* SnSi5C3Ge3 [P3m1]: PET-MAD-S 1.6 (machine-learned potential) formation energy from the elements 0.36 eV/atom